Computed values

With DFT-LDA, we obtain for VZr (space group #221) (remark: doubtful: it includes the strain energy of another functional's geometry) a mixing energy relative to V and Zr in the Im-3m structure of 227.4 meV/atom.